PET-OMAD-S+D3(BJ) (machine-learned potential) predicts that Zr at the Hf position in HfPtSi (space group Pnma, no. 62) (1 out of 8) has a substitution energy of -0.21 eV.
HSE06+D3(BJ) predicts that Hf at the Ti position in 1T-TiS₂ (1 out of 9) (remark: doubtful: it includes the strain energy of another functional's geometry) has a substitution energy of -0.66 eV.
r2SCAN+D3(BJ) gives Ag at the Zn position (6-fold site) in Zn₂TiO₄ (space group P4₃22, no. 95) (1 out of 8) (remark: doubtful: it includes the strain energy of another functional's geometry) a substitution energy of 3.84 eV.
MACE-MPA-0 (machine-learned potential) gives Pt substituting for Al in B2 PdAl (space group Pm-3m) (1 in 16) a substitution energy of 0.47 eV.
mBEEF predicts that As at the Ge position (site 3 of 3) in triclinic CaGe₂O₅ (1 out of 8) (remark: doubtful: it includes the strain energy of another functional's geometry) has a substitution energy of 3.04 eV.
DFT (PBEsol) predicts that S substituting for B (9-fold site) in Fe3B4 (space group Immm) (1 in 20) has a substitution energy of 2.55 eV.
hybrid DFT (HSE06) gives O at the Se position in stannite Cu₂CdSnSe₄ (space group I4̄2m, no. 121) (1 out of 16) (remark: doubtful: it includes the strain energy of another functional's geometry) a substitution energy of -0.03 eV.
r2SCAN+rVV10 gives Ni substituting for Si in CdI2-type SiS2 (space group P-3m1) (1 in 9) a substitution energy of 0.64 eV.
DFT (PBEsol) gives W at the Nb position in HfNb₂C₃ (space group P3̄m1, no. 164) (1 out of 8) a substitution energy of 1.43 eV.
PET-OMat-S (machine-learned potential) gives Pt substituting for Ag (site 3 of 4) in Pd3Ag7 (space group P-1) (1 in 21) a substitution energy of 0.12 eV.
DFT (r2SCAN) predicts that Zn at the Al position in Pt₂CuAl (space group P4/mmm, no. 123) (1 out of 8) has a substitution energy of 1.11 eV.
SG4 gives Ag at the Al position in purple plague (AuAl₂) (space group Fm3̄m, no. 225) (1 out of 32) (remark: doubtful) a substitution energy of 0.97 eV.
SG4 predicts that As substituting for Si (8-fold site) in Nb5Si4 (space group P63/mcm) (1 in 16) has a substitution energy of 0.65 eV.
PET-OMAD-S (machine-learned potential) predicts that Hf substituting for Nb in Ta5NbC6 (space group P-3m1) (1 in 4) has a substitution energy of -1.02 eV.
r2SCAN+rVV10 gives Pb at the Bi position in ullmannite-type IrBiSe (1 out of 8) (remark: doubtful) a substitution energy of 0.65 eV.
DFT (PBEsol) gives Sb at the vanadium position in CsCl-type VRu (1 out of 16) a substitution energy of 0.54 eV.
hybrid DFT (HSE06) gives Cu at the Fe position in FeIr₇ (space group I4/mmm, no. 139) (1 out of 4) (remark: doubtful: it includes the strain energy of another functional's geometry) a substitution energy of 1.34 eV.
DFT (r2SCAN) predicts that N at the C position in Zr₃V₃C (space group Fd3̄m, no. 227) (1 out of 4) has a substitution energy of -2.40 eV.
DFT (r2SCAN) gives Al at the Cd position (site 2 of 2) in Ba₂Cd₂As₃ (space group C2/m, no. 12) (1 out of 12) a substitution energy of 0.15 eV.
DFT (PBEsol) gives Ge at the Ga position in Y₅Cu₄Ga (space group P4/mmm, no. 123) (1 out of 4) a substitution energy of -0.24 eV.
DFT (PBEsol) gives Nb at the vanadium position in Ta₂V₃Co (space group R3̄m, no. 166) (1 out of 12) a substitution energy of 0.69 eV.
hybrid DFT (HSE06) predicts that Rh substituting for Ti in C15 TiCo2 (space group Fd-3m) (1 in 8) (remark: doubtful: it includes the strain energy of another functional's geometry) has a substitution energy of -0.25 eV.
DFT (PBEsol) gives In substituting for Mg in chalcopyrite MgSiP2 (space group I-42d) (1 in 10) a substitution energy of 1.62 eV.
PET-OMat-S (machine-learned potential) predicts that Mg at the In position in Ti₃In (space group Pm3̄n, no. 223) (1 out of 8) has a substitution energy of 1.38 eV.
PBEsol+D3(BJ) gives Au at the Hg position in Hg₃AsS₄Br (space group P6₃mc, no. 186) (1 out of 12) (remark: doubtful: it includes the strain energy of another functional's geometry) a substitution energy of 1.44 eV.
TM predicts that Ti at the Zr position in Zr₂Ta₂WC₅ (space group C2/m, no. 12) (1 out of 6) (remark: doubtful: it includes the strain energy of another functional's geometry) has a substitution energy of 0.27 eV.
hybrid DFT (HSE06) predicts that Ge substituting for Al (site 1 of 2) in Ga2AlAs3 (space group R3) (1 in 8) (remark: doubtful: it includes the strain energy of another functional's geometry) has a substitution energy of 2.24 eV.
MACE-MPA-0 (machine-learned potential) predicts that Zn substituting for As in Cu3AsS4 (space group P-43m) (1 in 8) has a substitution energy of -1.16 eV.
r2SCAN+rVV10 predicts that B at the C position in V₃AlC₂ (space group P6₃/mmc, no. 194) (1 out of 16) has a substitution energy of 0.52 eV.
vdW-DF2 predicts that La at the Sc position in ScCu₂O₄ (space group C2/c, no. 15) (1 out of 4) (remark: doubtful: it includes the strain energy of another functional's geometry) has a substitution energy of -0.31 eV.
DFT (PBEsol) predicts that Pb substituting for Ge (4-fold site) in BaIrGe3 (space group I4mm) (1 in 15) has a substitution energy of 0.85 eV.
r2SCAN+D3(BJ) gives As at the Se position (site 3 of 4) in TaMo₃S₄Se₄ (space group P1, no. 1) (1 out of 8) a substitution energy of 1.54 eV.